First-principles data

Formula & Symmetry & Case & Theory & Remark & Result \\
\hline
Ta & Im-3m & Al migration by the vacancy mechanism, on Ta's site, paired with a vacancy of Ta & optB86b-vdW on r2SCAN geometries & the same calculation in r2SCAN missed its lab check on differences between solutes & activation energy for diffusion including vacancy formation, thermal equilibrium vacancies 3.66 eV; Ea for diffusion at constant cv 0.48 eV \\
Br/Si(100), coverage 13.5 Br nm⁻², adsorbed on the clean p(2×2) buckled-dimer reconstruction & - & reaction 1/2 Br2(g) → Br(surface), A = 1.18 nm² per surface cell & rev-vdW-DF2//r2SCAN+rVV10 & r2SCAN+rVV10 missed its lab check on metals; a rebuilt layer, which a real surface needn't reach & ΔEr averaged over coverage from 0 to this value -1.59 eV; average reaction energy from 10.2 per nm² to this coverage -1.11 eV \\
clean GaAs(001)-β2(2×4) & - & reaction InCH3(g) → InCH3* (adsorption of a growth species), lateral cell area of 2.55 nm² & rev-vdW-DF2//r2SCAN+rVV10 & not checked against measurements & ΔE_ads (negative when energetically favorable) -1.62 eV \\
gaseous BCl2(OSiH3) & - & name: dichloro(siloxy)borane & CCSD(T)//ωB97X-D3(BJ) & not checked against measurements & vertical ionization potential 11.65 eV; first adiabatic ionization energy 10.79 eV \\
HfO2:Ca (3.12 cat%) in the monoclinic P21/c phase with compensating V_O on 1.56% of sites & - & in-plane lattice fixed to the polar phase's (111) plane at -2% biaxial strain, most stable orientation of this phase, one Hf31CaO63 special quasirandom structure & r2SCAN+rVV10 & not checked against measurements; the monoclinic phase is strongly distorted & ΔE vs. polar Pca21 film 18.4 meV per formula unit \\
AB-type thermal ALD process for CoSi2 (A = Co(Me-amd)2, B = SiH4) on CoSi2(111) with Si termination & - & doses: 10 Pa for 2 s then 100 Pa for 10 s, with 5 s purges, Me-amd: N,N'-dimethylacetamidinate & a mean-field microkinetic model on optB88-vdW//rev-vdW-DF2 (worse than guessing on published processes) & this model missed its lab check; growth from the precursor alone may be false; the precursor already loosens a ligand as it lands; the model has no sink for the precursor's carbon, so any that stays limits growth; a dose's limit may be the assumed depth at some temperatures & bottom of the ALD process temperature window, scan of 50–400 °C 300 °C \\
CH2CHCHCCH2 surface species on NiSi(010) with Ni and Si in the outermost layer (axis lengths b < a < c) & - & - & rev-vdW-DF2 & - & ZPE change on adsorption 0.08 eV; adsorbate net charge from Bader charge analysis -1.80 e; change in work function due to adsorption of one adsorbate per 1.16 nm² -0.64 eV; highest harmonic wavenumber of the adsorbate 3072 cm^-1 \\
gallium nitride & - & defect pair of the N vacancy and the Ga vacancy, total magnetic moment 1 μB for q = +1 and 0 μB for q = 0 & HSE06 & such energies were too low in their lab check & vertical emission energy for radiative electron capture at charge state +1 1.33 eV; vertical photoionisation energy for electron release from charge state 0 2.54 eV; vertical luminescence energy for valence-band hole capture, initial defect charge 0 0.67 eV; vertical photoionisation energy for hole release from charge state +1 1.88 eV \\